Computed values

According to r2SCAN, Ir₂In₃ (0001) [P3̄m1, #164] (thickness t = 16.5 Å) has a near-Fermi-level density of states (DOS, window half-width ≈ 0.2 eV) of 0.507 states/eV per atom. At the PBEsol level, the (001) surface of Pd2Ni [Immm] (12.2 Å film) shows a near-Fermi-level density of states (DOS, window half-width ≈ 0.2 eV) of 1.688 states/eV per atom, a spin polarization near the Fermi level of -73.99 % and a highest spin magnetic moment among all atomic sites of 0.943 μ_B. At the HISS level, YGeBi (001) [Cmcm, #63] (thickness t = 6.2 Å) (remark: doubtful) shows a near-Fermi-level density of states (DOS, window half-width ≈ 0.2 eV) of 0.344 states/eV per atom. According to PBEsol, the (101) surface of Nb4WSi3 [I4/mcm] (11.2 Å film) has a near-Fermi-level density of states (DOS, window half-width ≈ 0.2 eV) of 0.540 states/eV per atom. According to PBEsol, PuRu [Pm-3m] (remark: doubtful) has a near-Fermi-level density of states (DOS, window half-width ≈ 0.2 eV) of 2.462 states/eV per atom, an average band velocity magnitude at EF of 1.650 10⁵ m/s, a spin polarization near the Fermi level of 79.66 % and a highest spin magnetic moment among all atomic sites of 4.729 μ_B. According to r2SCAN, IrCo₄Al₅ (100) [Cmmm, #65] (thickness t = 8.1 Å) has a near-Fermi-level density of states (DOS, window half-width ≈ 0.2 eV) of 0.581 states/eV per atom. According to r2SCAN, the (100) surface of Ag8In [I4/mmm] (13.0 Å film) has a near-Fermi-level density of states (DOS, window half-width ≈ 0.2 eV) of 0.288 states/eV per atom. At the r2SCAN level, the (100) surface of AgCu [P4/nmm] (5.7 Å film) shows a near-Fermi-level density of states (DOS, window half-width ≈ 0.2 eV) of 0.308 states/eV per atom. According to r2SCAN+D3(BJ), a 2D sheet of VSn₂Se₆ [P3̄1m, #162] (N = 2 layers) (remark: doubtful: the cells may differ in a second way, such as a distortion that only some of them made, so their differences needn't come from the stated change) has a near-Fermi-level density of states (DOS, window half-width ≈ 0.2 eV) of 0.249 states/eV per atom. At the r2SCAN level, Y₃Pt₂PdIn₂Sn (010) [Amm2, #38] (thickness t = 19.9 Å) (remark: doubtful) shows a near-Fermi-level density of states (DOS, window half-width ≈ 0.2 eV) of 0.500 states/eV per atom. At the HISS level, Rh₄Al (110) [I4/m, #87] (thickness t = 4.2 Å) shows a near-Fermi-level density of states (DOS, window half-width ≈ 0.2 eV) of 0.543 states/eV per atom. According to HISS, Co₄Pt₃Ni (010) [Immm, #71] (thickness t = 7.5 Å) (remark: doubtful: the cells may be in different spin or electronic states, so their differences needn't come from the stated change) has a near-Fermi-level density of states (DOS, window half-width ≈ 0.2 eV) of 0.252 states/eV per atom, a spin polarization near the Fermi level of -13.00 % and a highest spin magnetic moment among all atomic sites of 2.548 μ_B. According to r2SCAN, TiTa₂Nb₂ (100) [C2/m, #12] (thickness t = 20.0 Å) has a near-Fermi-level density of states (DOS, window half-width ≈ 0.2 eV) of 1.355 states/eV per atom. According to PBEsol, ScAu₅ (101̄0) [P6̄2m, #189] (thickness t = 17.3 Å) has a near-Fermi-level density of states (DOS, window half-width ≈ 0.2 eV) of 0.516 states/eV per atom. At the r2SCAN level, Au₇Cu₂ [P6̄2m, #189] shows a near-Fermi-level density of states (DOS, window half-width ≈ 0.2 eV) of 0.263 states/eV per atom. At the optB86b-vdW level, VRh₈ (110) [I4/mmm, #139] (thickness t = 11.3 Å) shows a near-Fermi-level density of states (DOS, window half-width ≈ 0.2 eV) of 1.345 states/eV per atom.